With r²SCAN, we obtain for ThCoSi3 [I4mm] a colour CIELAB (L*) of 79, a colour CIELAB (a*) of 1, a colour CIELAB (b*) of 1 and a colour CIELAB (C*) of 2.